{"formula": "Zn in place of Al at the 180° domain wall on (10-10) in wurtzite AlN", "case": "the zigzag inversion boundary IDB*, charge -1, one defect per 93 Å² of wall", "xc": "LDA on r2SCAN+rVV10 geometries", "remark": "not checked against measurements; uncorrected for its images' field, which can attract the wall", "binding energy between defect and domain wall, Eb > 0 for attraction [eV]": 0.050, "defect energy offset between the two domains, magnitude [eV]": 0.000}
{"formula": "Sc_Ga–V_N complex at the 180° (10-10) domain wall in wurtzite GaN", "case": "the zigzag inversion boundary IDB*, charge +1, defect at (0.333, 0.667, 0) and (0.333, 0.667, -0.5) of the non-polar parent's cell, one defect per 99 Å² of wall", "xc": "r2SCAN+rVV10", "remark": "not checked against measurements; uncorrected for its images' field, which can attract the wall", "binding energy between defect and domain wall, Eb > 0 for attraction [eV]": 0.413, "defect energy offset between the two domains, magnitude [eV]": 0.061}